DFT results

HgGa2S2 (C2/m) was studied in r2SCAN+rVV10, where its calculated density equals 5.91 g/cc, its formation energy with respect to competing phases equals 79 meV atom⁻¹ and its cohesive energy (E_coh) equals 3.13 eV/atom. Within r2SCAN, Sr2Ru3O9 (I23) is found to have a magnetic moment per atom of 0.0 μ_B/atom. AuCr2SbO4 (P3) was studied in r2SCAN+U+rVV10, where its theoretical bandgap equals 0.0 eV. Within r2SCAN, Mg2CoH7 (Fm-3m) is found to have a calculated density of 2.91 g/cc, a formation energy with respect to competing phases of 154 meV atom⁻¹ and a cohesive energy (E_coh) of 2.55 eV/atom. Within r2SCAN+rVV10, chalcopyrite CuAlSe2 (I-42d) is found to have a calculated density of 4.83 g/cc, a formation energy with respect to competing phases of -35 meV atom⁻¹ and a cohesive energy (E_coh) of 4.06 eV/atom. In experiments on it, the density is 4.7 g/cm³ (chalcopyrite). Within the RPA on the bulk modulus (on r2SCAN's orbitals), B2 TiNi is found to have a bulk modulus in the random-phase approximation of 160 GPa. Experiment gives it a bulk modulus of 140 GPa (B2). CuGaGeP3 (I-42d) was studied in r2SCAN+rVV10, where its calculated density equals 4.36 g/cc, its formation energy with respect to competing phases equals 71 meV atom⁻¹, its cohesive energy (E_coh) equals 3.85 eV/atom and its electronic density of states at the Fermi level N(EF) equals 0.49 per eV per atom. Within r2SCAN, Ca3N2 (C2/m) is found to have a magnetic moment per atom of 0.0 μ_B/atom. KTeCl6 (C2/c) was studied in r2SCAN+rVV10 (remark: the magnetic order is undecided), where its site magnetic moment (max.) equals 0.13 μB and its saturation magnetization equals 0.05 T. YRhOsS5 (C2/m) was studied in r2SCAN+rVV10, where its average volume per atom equals 17 Å³ per atom. Li2NbF6 (P-31m) was studied in r2SCAN, where its calculated density equals 3.79 g/cc, its formation energy with respect to competing phases equals 2 meV atom⁻¹ and its cohesive energy (E_coh) equals 4.91 eV/atom. Ta2PtSn3 (P2/c) was studied in r2SCAN, where its average volume per atom equals 22 Å³ per atom. Within r2SCAN, HfNbNi2 (R-3m) (spin polarization neglected) is found to have an E_f of -0.3 eV/atom. Within r2SCAN, Li4TeO5 (I4/m) is found to have a calculated density of 4.27 g/cc, a formation energy with respect to competing phases of 21 meV atom⁻¹ and a cohesive energy (E_coh) of 4.16 eV/atom. Within r2SCAN, La3O4 (P-3m1) is found to have a calculated density of 5.87 g/cc, a formation energy with respect to competing phases of 88 meV atom⁻¹, a cohesive energy (E_coh) of 6.73 eV/atom and an electronic density of states at the Fermi level N(EF) of 0.13 per eV per atom. FeOsO4 (I4_1md) was studied in UppASD on a fit to orders in HSE06, where its T_N used for spin dynamics equals 1052 K, its frequency at the top of the magnon spectrum at 300 K equals 44.5 THz and its magnon linewidth at the top of the spin-wave spectrum (300 K) equals 2.2 THz.